Simulation summary

Within ωB97X-D3(BJ), gaseous WF5(NCO)⁻ (doublet, anion of: pentafluoro(isocyanato)tungsten) is found to have a widest angle at tungsten between W–F and W–N bonds of 180 deg.
Within ωB97X-D3(BJ), gaseous WF5(NEtMe) (name: (ethylmethylamido)pentafluorotungsten) is found to have a widest angle at tungsten between W–F and W–N bonds of 179 deg.